r²SCAN gives Sn₂Ni₂ScLa (P3̄m1) a bulk resistivity × MFP, c direction of 21.27 10⁻¹⁶ Ω m².
PET-OMAD-S (machine-learned potential) predicts that ordered W₀.₅Mo₀.₅Ru₂Ir (Amm2) (remark: without LO-TO splitting) has a highest Γ-point phonon frequency of 245 1/cm.
r²SCAN predicts that Zn₃CaS₂Se₂ (R3m) has a calculated energy gap of 1.71 eV.
SCAN+rVV10 predicts that rock-salt ZnO (uniaxial strain ∥ [001]: +1.5%) has a calculated energy gap of 1.39 eV. Measurements on unstrained ZnO (wurtzite, P63mc) find a band gap of 3.37 eV (bulk).
LDA predicts that CoSbS (Pca2₁) has a calculated energy gap of 0.42 eV. When CoSbS (Pbca) is measured, the band gap is 0.69 eV (undoped, from high-temperature resistivity, Arrhenius fit of resistivity).
HSE predicts that Nb₅Ta₂ (R3̄m) has a ΔHf of 0.00 eV/atom.
HSE06+D3(BJ) predicts that TiSe₃ (P2₁/m) (strained +1.2% in shear between [010] and [100]) has a calculated lowest direct band-gap energy E_dir of 0.715 eV.
mBEEF gives ordered Rb₀.₅K₀.₅TlCl₂ (P2/m) an average volume per atom of 34.8 Å³ per atom.